When a (1 0 0) slab of Sr4PbS5 (space group I4/mmm) (6.3 Å thin film) is calculated with GAM, the conduction band minimum below the vacuum level is 3.67 eV.